According to r²SCAN, RbNa₂B₆O₁₀Br (space group Pnma, orthorhombic) has a heat of formation of -2.50 eV per atom.

At the r2SCAN+rVV10 level, CuScGeTe₃ (space group Cmcm, orthorhombic) shows a real part of the dielectric function at 633 nm of 19 and an imaginary permittivity ε″ at 633 nm of 23.

According to r2SCAN+rVV10, RhSbSe₄ (space group C2/m, monoclinic) has a m_e* (15° from c*) of 1.3 m_0, an effective mass of electrons along the crystallographic b axis of 2.0 m_0 and an electron effective mass in a direction tilted 15 degrees from the a axis of 2.9 m_0.

At the r²SCAN level, VFe₉Al₂ (space group P4/mmm, tetragonal) shows a volume of 12.1 Å³ per atom.

At the r2SCAN+U level, CrTiO4 (space group C2/m) shows a bulk modulus of 193 GPa.

At the HSE06 level, TlAgSrF₆ (space group P4₂nm, tetragonal) shows a computed minimum direct band gap of 2.93 eV, a computed band gap in the presence of spin-orbit coupling of 2.74 eV and a computed lowest direct bandgap including spin-orbit interaction of 2.87 eV.

At the r²SCAN level, Ba₃Au₈ (space group Immm, orthorhombic) shows a volume-normalised absorption cross-section of a small spherical particle in water over 400–700 nm of 26 μm²/μm³ and a volume-normalised absorption cross-section of a small spherical particle in water over 700–1350 nm of 7.5 μm²/μm³.

According to r²SCAN, Hf2Pt2InBi (space group I-42d) has an average Bader charge of Hf of 1.78 e, an average Bader charge of Pt of -1.90 e, an average Bader charge of In of 0.29 e and an average Bader charge of Bi of -0.05 e.